* SiO2 on a Si(110) substrate, Si dangling bond (backed by three Si, a centre of the Pb family) with added OH near the interface, 0.8 Å from interface 2 on the Si side: HISS (remark: one site in one model; the site was built around H, so may be tight; a lower structure may be missing; not checked against measurements) binding energy (positive if bound) relative to a free OH radical (charge 0 before and after) 4.39 eV, binding energy (positive if bound) relative to a free OH radical (Fermi level at the VBM of Si) 4.15 eV, binding energy (positive if bound) relative to a free OH radical (Fermi level at mid-gap of Si) 4.39 eV, binding energy (positive if bound) relative to a free OH radical (Fermi level at the CBM of Si) 4.39 eV